compound; space group; case; functional; result
ThSi2-type YSi2; I41/amd; Ge substituting for Si, 1 in 20; HSE06 hybrid DFT; density of states within about 0.4 eV of the Fermi energy 0.341 states/eV per atom
Ni7PtSn8; P-3m1; -; r2SCAN meta-GGA; "density of states within about 0.4 eV of the Fermi energy 0.439 states/eV per atom; PtSn–NiSn mixing energy (P63/mmc endmembers as reference) 0.072 meV atom⁻¹"
LaPdGa; P-6m2; substitutional mercury on the gallium site, substitution level 1/12; DFT (PBEsol); density of states within about 0.4 eV of the Fermi energy 0.739 states/eV per atom
TiCoSi; P-62m; Cd substituting for Co, 1 in 9; r²SCAN+rVV10; density of states within about 0.4 eV of the Fermi energy 0.630 states/eV per atom
Ca3Ti5SbO12; Cm; close dopant pair; HSE06 hybrid DFT; density of states within about 0.4 eV of the Fermi energy 0.075 states/eV per atom
Ba4Ag3Ga; Pmm2; -; r²SCAN+D3(BJ)-ATM+SOC; density of states within about 0.4 eV of the Fermi energy 0.781 states/eV per atom
ordered Hf0.5Ti0.5Ag; P4mm; substitutional molybdenum on the hafnium site, substitution level 1/8; r2SCAN meta-GGA; density of states within about 0.4 eV of the Fermi energy 0.579 states/eV per atom
Zr4AlC2Sb; P-6m2; neutral carbon-site vacancy, 32-site supercell; DFT (PBEsol); density of states within about 0.4 eV of the Fermi energy 0.486 states/eV per atom
Ti3Co2Pd2As4; Pm; substitutional gold on the palladium site (10-fold site), substitution level 1/6; r2SCAN meta-GGA; density of states within about 0.4 eV of the Fermi energy 0.605 states/eV per atom
Ca2YAu3; C2/m; substitutional lanthanum on the yttrium site, substitution level 1/4; HSE06 hybrid DFT; density of states within about 0.4 eV of the Fermi energy 0.526 states/eV per atom
Pt12Ni3Cu; P4/mmm; -; OFR2; "density of states within about 0.4 eV of the Fermi energy 1.265 states/eV per atom; spin polarisation near the Fermi level -26.05 %; max. atomic spin moment ms 0.737 μB"
Ru4Co3NiAl8; I4/mmm; -; r²SCAN-L; density of states within about 0.4 eV of the Fermi energy 0.487 states/eV per atom